Task: estimate the LAK on r2SCAN geometries result for an O atom (bonded to 1 In, 2 Ga and 1 Zn at 1.86 to 2.45 Å) in amorphous 1:3:2 indium-gallium-zinc oxide (defect-free, quenched sample 8) (remark: such values missed their lab check; a learned potential made the glass; the sign means little, as η is near 1).
Answer: ¹⁷O quadrupole coupling C_Q (eQV_zz/h) 1.89 MHz

Q: What does LAK on r2SCAN geometries give for an O atom (bonded to 3 Ga; 2.64 Å from the defect) (the higher in coupling of 2 such) at an O vacancy holding one H (charge +1; as H on metal; the missing O was bonded to 2 Ga and 1 Zn; nearest metals Zn at 1.7 Å, Ga at 1.8 Å, Ga at 3.1 Å, Ga at 3.3 Å and Ga at 3.3 Å) in amorphous gallium zinc oxide with an atomic Ga:Zn ratio of 2:1 (remark: such values missed their lab check; a learned potential made the glass)?
A: The ¹⁷O quadrupole coupling C_Q (eQV_zz/h) is 5.02 MHz.

Task: estimate the LAK on r2SCAN geometries result for an O atom (bonded to 1 Ga and 3 Zn; 2.85 Å from the defect) at an O vacancy with one H 3.9 Å away (charge -1; as H on metal; the missing O was bonded to 3 Ga; the metals nearest to the vacant site are Ga at 1.3 Å, Ga at 1.5 Å, Zn at 1.8 Å, Zn at 3.2 Å and Zn at 3.3 Å) in amorphous Ga-Zn oxide (Ga:Zn = 1:1) (remark: such values missed their lab check; a learned potential made the glass; metals trap two of the electrons).
Answer: ¹⁷O quadrupole coupling C_Q (eQV_zz/h) 2.69 MHz

Task: estimate the r2SCAN result for an O atom (bonded to 1 In, 1 Ga and 2 Zn; to 1 Ga and 2 Zn without the defect; 3.33 Å from the defect) at interstitial H (charge -1; as a hydroxyl; nearest metals Zn at 2.4 Å, Ga at 2.6 Å, Zn at 2.6 Å, Ga at 2.7 Å and Zn at 2.8 Å) in amorphous 1:1:4 indium-gallium-zinc oxide (remark: such values missed their lab check; a learned potential made the glass; the structure isn't a minimum in HSE06; it may ionize in a larger cell; metals trap two of the electrons, and in HSE06 such forms are almost never as stable as charge +1; includes a lasting rearrangement of the glass).
Answer: ¹⁷O quadrupole coupling C_Q (eQV_zz/h) -2.82 MHz and quadrupole asymmetry parameter η 0.50

Q: What does r2SCAN with semicore states give for an O atom (bonded to 3 In and 1 Zn at 2.06 to 2.26 Å) in amorphous In-Ga-Zn oxide (In:Ga:Zn = 3:1:1) (defect-free, quenched sample 6) (remark: such values missed their lab check; a learned potential made the glass)?
A: The ¹⁷O quadrupole coupling C_Q (eQV_zz/h) is 2.18 MHz.

Q: What does HSE06 on r2SCAN geometries give for an O atom (bonded to 1 In and 2 Zn; to 2 In and 2 Zn without the defect; 3.00 Å from the defect) at an O vacancy holding one H (charge -1; as H on metal; the missing O was bonded to 4 Zn; nearest metals Zn at 1.7 Å, Zn at 1.7 Å, Zn at 1.9 Å, Zn at 2.3 Å and Zn at 3.2 Å) in amorphous indium zinc oxide with an atomic In:Zn ratio of 1:2 (remark: such values missed their lab check; a learned potential made the glass; it may ionize in a larger cell; metals trap two of the electrons, and in HSE06 such forms are almost never as stable as charge +1)?
A: The ¹⁷O quadrupole coupling C_Q (eQV_zz/h) is -2.67 MHz.

Q: What does LAK on r2SCAN geometries give for an O atom (bonded to 4 In; 3.46 Å from the defect) at interstitial H (charge -1; as a hydroxyl; nearest metals In at 2.6 Å, In at 2.7 Å, In at 2.8 Å, In at 3.5 Å and In at 3.6 Å) in amorphous-phase In2O3 (remark: such values missed their lab check; a learned potential made the glass; the structure isn't a minimum in HSE06; it may ionize in a larger cell; metals trap two of the electrons, and in HSE06 such forms are almost never as stable as charge +1; includes a lasting rearrangement of the glass)?
A: The ¹⁷O quadrupole coupling C_Q (eQV_zz/h) is 0.96 MHz.

Q: What does LAK on r2SCAN geometries give for an O atom (bonded to 2 In and 2 Zn; 3.97 Å from the defect) at interstitial H (charge -1; as H on metal; nearest metals Zn at 2.0 Å, In at 2.0 Å, Zn at 2.0 Å, Zn at 2.3 Å and Zn at 3.1 Å) in amorphous In-Zn oxide (In:Zn = 2:1) (remark: such values missed their lab check; a learned potential made the glass; it may ionize in a larger cell; usually not the lowest form at this charge)?
A: The ¹⁷O quadrupole coupling C_Q (eQV_zz/h) is 2.66 MHz.